Relaxed structures from a DFT study of Te on Sb's site at the Al core of the 30° Shockley partial in AlSb (F-43m)

They can include metastable forms and reference structures, such as a clean host or a free molecule. Learned potentials proposed many of the starting structures, and made any amorphous part.

The defect in the dipole's cell (Al288Sb287Te, charge -1), relaxed in r2SCAN:
576
Lattice="23.3494 -21.4254 1.0394 22.1577 21.4254 -0.9375 0 0 17.4789" pbc="T T T"
Sb 13.611 10.242 -0.404
Al 16.151 11.125 -0.265
Al 31.296 11.162 -0.325
Sb 18.728 6.68 -0.217
Sb 26.309 6.675 -0.179
Al 21.255 7.563 -0.179
Al 28.818 7.571 -0.24
Sb 21.232 10.239 -0.19
Sb 28.793 10.239 -0.237
Al 23.756 11.13 -0.183
Sb 16.182 13.809 -0.235
Al 18.722 14.693 -0.154
Al 26.285 14.705 -0.17
Al 26.381 4.004 -0.122
Sb 23.764 13.805 -0.14
Sb 18.788 17.37 -0.059
Sb 26.322 17.378 -0.084
Al 16.518 0.436 0.029
Al 21.327 18.279 -0.028
Sb 14.047 -0.47 0.058
Al 29.269 -3.121 0.25
Al 14.11 -3.145 0.273
Sb 31.911 -7.563 0.419
Sb 34.459 -3.913 0.412
Al 11.686 -6.81 0.503
Al 34.443 -6.622 0.522
Sb 11.673 -4.184 0.507
Sb 9.143 -7.614 0.655
Al 6.678 -3.123 0.799
Al 37.014 -3.072 0.911
Sb 6.763 -0.44 1.012
Al 4.296 0.465 1.06
Sb 44.869 -0.465 1.181
Al 42.383 0.447 1.241
Sb 4.612 3.134 1.33
Sb 37.192 -0.395 1.369
Al 7.19 3.989 1.416
Sb 7.242 6.678 1.502
Al 37.657 4.107 1.611
Sb 37.612 6.754 1.658
Al 9.794 7.537 1.691
Sb 12.429 3.054 1.815
Te 35.066 3.281 1.823
Al 32.568 7.64 1.807
Sb 32.57 10.292 1.836
Al 12.343 11.164 1.756
Al 14.953 3.986 1.941
Sb 14.908 6.671 1.861
Sb 30.085 6.691 1.94
Sb 17.429 10.242 1.932
Al 30.142 4.021 2.003
Sb 22.526 6.673 2.014
Al 17.441 7.561 1.954
Al 25.043 7.564 2.007
Sb 25.015 10.235 1.999
Al 19.962 11.127 1.992
Al 27.531 11.127 1.957
Sb 19.98 13.805 2.033
Sb 27.528 13.794 1.998
Sb 32.735 -0.448 2.11
Sb 20.078 3.114 2.058
Sb 27.648 3.108 2.067
Al 22.595 4 2.075
Al 22.51 14.7 2.054
Sb 22.562 17.375 2.148
Al 25.091 18.286 2.125
Sb 10.369 -0.655 2.175
Sb 25.303 -0.459 2.215
Al 12.754 0.406 2.221
Al 20.243 0.443 2.22
Al 27.809 0.435 2.178
Sb 17.748 -0.452 2.25
Sb 20.394 -18.298 2.401
Al 22.921 -17.39 2.366
Sb 22.993 -14.714 2.444
Al 22.992 -6.689 2.445
Sb 22.93 -4.016 2.369
Al 17.871 -3.124 2.386
Al 25.449 -3.131 2.377
Al 17.983 -13.803 2.506
Al 25.525 -13.823 2.457
Sb 17.977 -11.135 2.531
Sb 25.549 -11.145 2.483
Al 28.084 -10.262 2.533
Al 20.497 -10.248 2.482
Sb 20.472 -7.576 2.461
Sb 28.075 -7.582 2.499
Al 15.423 -6.696 2.533
Sb 15.372 -4.027 2.464
Sb 30.566 -4.008 2.479
Al 33.095 -3.084 2.532
Al 30.609 -6.69 2.579
Sb 33.166 -11.186 2.684
Al 12.942 -10.283 2.665
Sb 12.93 -7.632 2.691
Sb 35.716 -7.56 2.738
Al 10.403 -3.231 2.671
Al 35.061 0.658 2.666
Al 7.882 -6.736 2.859
Sb 7.893 -4.082 2.94
Al 38.264 -6.704 2.977
Sb 38.321 -4.02 3.069
Al 40.888 -3.151 3.174
Sb 3.063 -0.456 3.238
Al 8.185 0.42 3.178
Al 0.579 0.455 3.302
Sb 41.145 -0.479 3.41
Al 38.654 0.383 3.514
Sb 8.491 3.078 3.6
Sb 38.786 3.088 3.763
Al 11.073 3.902 3.933
Sb 11.072 6.612 3.907
Al 36.376 7.628 3.875
Sb 33.834 6.831 3.987
Al 13.606 7.545 4.021
Sb 13.612 10.245 3.967
Al 31.308 11.153 4.046
Al 33.813 4.207 4.097
Al 28.823 7.58 4.134
Sb 28.797 10.247 4.132
Al 16.15 11.133 4.105
Sb 16.174 13.82 4.138
Sb 16.261 3.105 4.164
Sb 31.405 3.095 4.168
Al 18.786 3.999 4.224
Al 26.38 4.003 4.247
Sb 18.725 6.675 4.153
Sb 26.315 6.675 4.189
Al 21.252 7.561 4.192
Sb 21.232 10.237 4.179
Al 23.756 11.13 4.188
Sb 23.768 13.805 4.228
Al 18.716 14.696 4.221
Al 26.29 14.705 4.199
Al 31.512 0.397 4.329
Sb 23.873 3.109 4.27
Sb 18.774 17.374 4.324
Sb 26.336 17.379 4.284
Al 21.314 18.28 4.347
Sb 21.532 -0.453 4.405
Sb 29.015 -0.464 4.407
Al 16.451 0.436 4.413
Al 24.033 0.438 4.39
Sb 24.161 -18.291 4.544
Al 21.655 -3.124 4.542
Sb 13.955 -0.473 4.468
Al 19.142 -17.396 4.596
Al 26.707 -17.392 4.56
Sb 26.783 -14.713 4.644
Al 21.738 -13.822 4.637
Sb 24.261 -7.581 4.639
Al 19.208 -6.686 4.646
Sb 19.147 -4.016 4.572
Sb 26.73 -4.025 4.585
Al 14.1 -3.141 4.647
Al 29.254 -3.128 4.63
Sb 19.214 -14.719 4.676
Al 29.329 -13.836 4.716
Sb 21.753 -11.146 4.665
Sb 29.361 -11.148 4.731
Al 24.279 -10.257 4.664
Al 16.723 -10.244 4.727
Sb 16.697 -7.578 4.709
Al 26.789 -6.7 4.669
Sb 14.214 -11.148 4.828
Al 31.902 -10.262 4.846
Sb 31.916 -7.562 4.788
Sb 34.482 -3.913 4.78
Al 11.656 -6.722 4.875
Al 34.45 -6.624 4.888
Sb 11.618 -4.061 4.881
Sb 9.142 -7.613 5.024
Al 6.703 -3.142 5.165
Al 37.063 -3.112 5.262
Sb 6.864 -0.463 5.334
Al 35.114 0.727 5.279
Al 4.376 0.454 5.409
Sb 44.818 -0.461 5.573
Al 42.324 0.445 5.649
Sb 37.421 -0.479 5.723
Sb 4.626 3.128 5.694
Al 7.198 3.991 5.774
Sb 7.246 6.679 5.865
Al 37.617 4.1 5.969
Sb 37.637 6.752 6.031
Al 9.797 7.535 6.06
Al 12.342 11.165 6.126
Sb 12.409 3.05 6.186
Sb 35.129 3.242 6.155
Sb 14.902 6.663 6.233
Al 32.576 7.636 6.216
Sb 32.571 10.289 6.218
Al 14.943 3.975 6.315
Sb 30.087 6.689 6.309
Al 17.436 7.557 6.323
Sb 17.428 10.238 6.299
Al 27.532 11.125 6.33
Sb 20.082 3.114 6.427
Sb 27.644 3.109 6.436
Al 22.598 4 6.446
Al 30.142 4.018 6.351
Sb 22.528 6.673 6.383
Al 25.046 7.562 6.375
Sb 25.015 10.233 6.368
Al 19.961 11.124 6.361
Sb 19.983 13.801 6.4
Sb 27.526 13.791 6.371
Al 22.512 14.698 6.421
Sb 32.951 -0.397 6.47
Sb 22.568 17.374 6.511
Al 25.096 18.288 6.488
Sb 17.766 -0.455 6.59
Sb 25.274 -0.463 6.602
Al 12.644 0.402 6.633
Al 20.258 0.444 6.572
Al 27.769 0.436 6.579
Al 22.906 -17.391 6.736
Sb 22.926 -4.017 6.742
Al 17.874 -3.125 6.748
Al 25.444 -3.132 6.75
Sb 20.373 -18.298 6.771
Sb 22.988 -14.714 6.815
Al 25.521 -13.82 6.828
Sb 20.472 -7.573 6.834
Al 22.991 -6.689 6.817
Sb 15.376 -4.031 6.827
Sb 30.589 -3.991 6.843
Al 17.989 -13.792 6.876
Sb 17.983 -11.126 6.903
Sb 25.55 -11.141 6.853
Al 28.086 -10.258 6.904
Al 20.501 -10.243 6.854
Sb 28.083 -7.575 6.868
Al 15.427 -6.699 6.898
Al 30.619 -6.677 6.947
Al 33.122 -3.052 6.89
Al 12.942 -10.284 7.023
Sb 12.932 -7.633 7.023
Sb 33.167 -11.188 7.055
Sb 35.711 -7.559 7.112
Al 10.394 -3.236 7.131
Al 7.88 -6.741 7.232
Sb 7.883 -4.087 7.327
Al 38.258 -6.704 7.361
Sb 38.305 -4.02 7.471
Al 40.866 -3.139 7.557
Sb 10.42 -0.646 7.567
Sb 3.093 -0.454 7.573
Al 8.049 0.444 7.583
Al 0.608 0.455 7.644
Sb 41.047 -0.461 7.825
Al 38.549 0.473 7.971
Sb 8.466 3.09 7.974
Sb 38.785 3.147 8.143
Al 36.368 7.62 8.236
Al 11.062 3.895 8.311
Sb 11.067 6.606 8.28
Sb 13.61 10.242 8.335
Al 33.854 4.072 8.371
Sb 33.856 6.737 8.36
Al 13.601 7.543 8.391
Al 31.299 11.156 8.416
Sb 16.271 3.104 8.532
Sb 31.387 3.134 8.537
Sb 18.728 6.68 8.522
Al 28.823 7.567 8.506
Sb 21.232 10.239 8.549
Sb 28.795 10.235 8.502
Al 16.151 11.124 8.474
Sb 16.182 13.808 8.505
Al 31.599 0.472 8.618
Sb 23.875 3.108 8.642
Al 18.79 4.004 8.592
Al 26.384 4.003 8.62
Sb 26.312 6.674 8.56
Al 21.255 7.563 8.561
Al 23.756 11.13 8.558
Sb 23.764 13.805 8.599
Al 18.721 14.693 8.586
Al 26.285 14.704 8.57
Sb 29.096 -0.453 8.742
Sb 18.787 17.37 8.681
Sb 26.322 17.377 8.656
Al 21.326 18.279 8.711
Sb 14.047 -0.47 8.798
Sb 21.507 -0.453 8.784
Al 16.518 0.436 8.768
Al 24.008 0.436 8.771
Sb 24.165 -18.291 8.905
Al 26.71 -17.393 8.921
Sb 19.138 -4.015 8.944
Al 21.647 -3.124 8.914
Al 19.147 -17.389 8.98
Sb 19.216 -14.712 9.048
Sb 26.784 -14.714 9.009
Al 21.738 -13.818 9.009
Sb 21.757 -11.142 9.035
Al 24.283 -10.253 9.035
Sb 24.267 -7.577 9.008
Al 19.2 -6.686 9.017
Al 26.795 -6.693 9.037
Sb 26.741 -4.017 8.951
Al 14.11 -3.145 9.012
Al 29.267 -3.121 8.991
Al 29.331 -13.842 9.083
Sb 29.361 -11.153 9.1
Al 16.715 -10.247 9.097
Sb 16.688 -7.58 9.081
Sb 14.203 -11.146 9.198
Al 31.9 -10.262 9.214
Sb 31.911 -7.564 9.159
Al 11.686 -6.811 9.242
Sb 11.673 -4.184 9.246
Sb 34.464 -3.913 9.155
Al 34.443 -6.621 9.261
Sb 9.144 -7.619 9.393
Al 6.678 -3.124 9.539
Al 37.024 -3.071 9.651
Sb 6.762 -0.441 9.751
Al 4.295 0.464 9.8
Sb 44.867 -0.465 9.921
Al 42.381 0.448 9.981
Sb 37.189 -0.408 10.111
Sb 4.609 3.134 10.069
Al 7.188 3.988 10.155
Sb 7.241 6.677 10.242
Al 37.579 4.085 10.361
Sb 37.626 6.743 10.4
Al 9.793 7.536 10.431
Al 12.343 11.164 10.495
Sb 12.429 3.054 10.554
Sb 35.073 3.261 10.56
Sb 14.908 6.671 10.6
Al 32.583 7.631 10.55
Sb 32.572 10.286 10.576
Al 14.953 3.986 10.68
Al 30.152 4.011 10.746
Sb 30.094 6.684 10.681
Al 17.44 7.562 10.693
Al 25.046 7.562 10.746
Sb 17.428 10.242 10.672
Sb 25.016 10.233 10.738
Al 19.961 11.128 10.732
Al 27.533 11.125 10.697
Sb 27.529 13.792 10.737
Sb 20.08 3.114 10.798
Sb 27.652 3.108 10.808
Al 22.598 4 10.816
Sb 22.528 6.673 10.753
Sb 19.98 13.805 10.773
Al 22.509 14.7 10.794
Sb 10.369 -0.655 10.912
Sb 32.74 -0.456 10.855
Al 27.809 0.436 10.917
Sb 22.562 17.375 10.888
Al 25.09 18.286 10.864
Sb 17.748 -0.452 10.99
Sb 25.304 -0.459 10.954
Al 12.754 0.406 10.961
Al 20.244 0.444 10.959
Sb 20.395 -18.297 11.14
Al 22.919 -17.391 11.105
Sb 22.93 -4.015 11.108
Al 17.871 -3.123 11.125
Al 25.449 -3.13 11.116
Sb 22.993 -14.715 11.184
Al 17.979 -13.797 11.246
Al 25.524 -13.824 11.197
Sb 25.548 -11.146 11.222
Al 20.499 -10.244 11.222
Sb 20.474 -7.573 11.2
Sb 28.073 -7.585 11.238
Al 22.993 -6.687 11.185
Sb 15.372 -4.026 11.204
Sb 30.563 -4.014 11.217
Sb 17.982 -11.13 11.271
Al 28.082 -10.264 11.272
Al 15.423 -6.695 11.273
Al 30.605 -6.694 11.318
Al 33.087 -3.082 11.269
Sb 33.165 -11.186 11.424
Al 12.942 -10.283 11.406
Sb 12.931 -7.631 11.431
Al 10.403 -3.231 11.409
Al 35.051 0.718 11.354
Sb 35.715 -7.56 11.477
Al 7.884 -6.739 11.598
Al 38.264 -6.707 11.719
Sb 7.894 -4.084 11.679
Sb 38.323 -4.026 11.81
Al 40.886 -3.149 11.914
Al 8.185 0.42 11.917
Sb 3.062 -0.456 11.978
Al 0.578 0.455 12.041
Sb 41.14 -0.478 12.148
Al 38.65 0.395 12.248
Sb 8.49 3.078 12.339
Sb 38.802 3.096 12.491
Sb 11.072 6.612 12.646
Al 36.368 7.627 12.597
Al 11.072 3.902 12.673
Sb 33.832 6.822 12.739
Sb 13.611 10.245 12.706
Al 33.86 4.185 12.752
Al 13.605 7.545 12.76
Al 16.149 11.133 12.846
Al 31.311 11.15 12.783
Sb 16.262 3.106 12.903
Sb 31.425 3.106 12.916
Sb 18.725 6.676 12.893
Sb 26.319 6.674 12.929
Al 21.252 7.561 12.931
Al 28.829 7.576 12.869
Sb 21.232 10.237 12.918
Sb 28.8 10.244 12.872
Al 23.756 11.13 12.926
Sb 16.173 13.82 12.88
Al 26.291 14.704 12.938
Sb 23.878 3.109 13.011
Al 18.787 3.999 12.963
Al 26.387 4.002 12.988
Sb 23.768 13.805 12.967
Al 18.715 14.697 12.961
Sb 26.336 17.379 13.023
Sb 21.533 -0.452 13.145
Sb 29.018 -0.463 13.145
Al 24.035 0.438 13.129
Al 31.513 0.409 13.06
Sb 18.773 17.374 13.063
Al 21.313 18.28 13.087
Sb 13.955 -0.472 13.208
Al 16.451 0.436 13.152
Sb 24.159 -18.291 13.284
Al 19.146 -17.396 13.341
Al 26.705 -17.393 13.3
Sb 19.147 -4.015 13.312
Sb 26.73 -4.025 13.324
Al 21.655 -3.123 13.282
Sb 19.218 -14.718 13.412
Sb 26.782 -14.713 13.383
Al 21.739 -13.821 13.376
Sb 21.754 -11.145 13.404
Al 24.28 -10.256 13.404
Sb 16.697 -7.577 13.448
Sb 24.261 -7.581 13.379
Al 19.209 -6.685 13.385
Al 26.789 -6.7 13.408
Al 14.1 -3.141 13.387
Al 29.253 -3.127 13.366
Al 29.328 -13.836 13.455
Sb 29.36 -11.149 13.47
Al 16.723 -10.242 13.464
Sb 31.915 -7.564 13.527
Sb 34.48 -3.913 13.517
Sb 14.216 -11.149 13.566
Al 31.902 -10.262 13.585
Al 11.656 -6.722 13.614
Al 34.449 -6.622 13.627
Sb 11.618 -4.061 13.62
Sb 9.143 -7.615 13.763
Al 6.703 -3.143 13.903
Al 37.062 -3.111 13.998
Al 35.105 0.704 13.97
Sb 6.864 -0.463 14.073
Al 4.376 0.454 14.148
Sb 44.818 -0.461 14.313
Al 42.323 0.446 14.384
Sb 4.626 3.128 14.434
Sb 37.417 -0.481 14.454
Al 7.198 3.991 14.513
Sb 7.246 6.679 14.605
Al 37.61 4.097 14.683
Sb 37.637 6.75 14.756
Al 9.797 7.536 14.8
Sb 12.408 3.05 14.925
Sb 35.128 3.223 14.877
Al 32.575 7.64 14.943
Al 12.342 11.166 14.866
Sb 14.902 6.663 14.972
Sb 17.428 10.238 15.039
Sb 32.571 10.293 14.963
Al 14.943 3.975 15.054
Al 30.151 4.018 15.079
Sb 22.529 6.673 15.122
Sb 30.088 6.69 15.051
Al 17.436 7.556 15.062
Al 25.046 7.562 15.112
Sb 25.015 10.234 15.107
Al 19.961 11.123 15.1
Al 27.532 11.125 15.066
Sb 19.984 13.801 15.139
Sb 27.526 13.791 15.11
Sb 32.952 -0.401 15.202
Sb 20.082 3.114 15.166
Sb 27.652 3.11 15.182
Al 22.599 4 15.184
Al 22.512 14.698 15.16
Sb 22.569 17.374 15.25
Al 25.096 18.288 15.227
Sb 17.766 -0.454 15.33
Sb 25.276 -0.462 15.342
Al 20.258 0.444 15.312
Al 27.771 0.436 15.314
Al 12.644 0.402 15.372
Sb 20.378 -18.298 15.515
Al 22.909 -17.391 15.48
Sb 22.927 -4.016 15.482
Al 17.874 -3.125 15.487
Al 25.444 -3.132 15.488
Sb 22.989 -14.714 15.555
Al 17.989 -13.792 15.608
Al 25.521 -13.82 15.568
Sb 17.983 -11.127 15.64
Sb 25.55 -11.142 15.592
Al 28.086 -10.258 15.644
Al 20.501 -10.243 15.592
Sb 20.472 -7.573 15.573
Sb 28.082 -7.576 15.608
Al 15.427 -6.698 15.637
Al 22.991 -6.688 15.557
Sb 15.376 -4.03 15.566
Sb 30.586 -3.993 15.58
Al 33.116 -3.052 15.623
Al 30.617 -6.679 15.685
Sb 33.167 -11.187 15.794
Al 12.942 -10.282 15.757
Sb 12.932 -7.632 15.763
Sb 35.711 -7.558 15.85
Al 10.394 -3.235 15.87
Al 7.881 -6.74 15.97
Al 38.257 -6.701 16.102
Sb 7.884 -4.087 16.066
Sb 38.302 -4.015 16.21
Al 40.865 -3.141 16.296
Sb 10.421 -0.645 16.309
Sb 3.094 -0.454 16.312
Al 8.049 0.444 16.322
Al 0.609 0.455 16.383
Sb 41.05 -0.461 16.566
Al 38.55 0.464 16.69
Sb 8.467 3.09 16.713
Sb 38.779 3.141 16.861
Al 33.83 4.102 17.023
Sb 11.067 6.607 17.019
Al 36.377 7.625 16.953
Al 11.063 3.895 17.05
Sb 33.86 6.753 17.104
Al 13.601 7.543 17.13
Al 31.601 0.463 17.339
Sb 16.27 3.104 17.271
Sb 31.392 3.13 17.286
Al 18.789 4.003 17.331
Sb 23.873 3.108 17.382
Sb 21.507 -0.454 17.523
Sb 29.096 -0.452 17.482
Al 24.008 0.436 17.51
Sb 24.168 -18.291 17.648
Al 19.151 -17.387 17.721
Al 26.713 -17.393 17.662
Sb 26.785 -14.714 17.749
Al 21.739 -13.818 17.748
Sb 24.267 -7.577 17.748
Sb 19.138 -4.015 17.683
Sb 26.742 -4.016 17.691
Al 21.647 -3.125 17.653
Sb 19.214 -14.711 17.784
Al 29.332 -13.841 17.823
Sb 29.361 -11.153 17.839
Sb 21.757 -11.142 17.774
Al 24.283 -10.253 17.774
Al 16.717 -10.247 17.833
Sb 16.688 -7.58 17.82
Al 19.201 -6.686 17.756
Al 26.796 -6.693 17.776
Sb 14.203 -11.143 17.935
Al 31.901 -10.262 17.954
